crystal  symmetry  functional  remark  formation energy referenced to the P21/m phases of BaScAuTe3 and BaScAuSe3 [meV per atom]
monoclinic ordered BaScAuTe0.5Se2.5  Pm, No. 6  r2SCAN meta-GGA  doubtful: the cell and its end members may not have kept one structure  35.87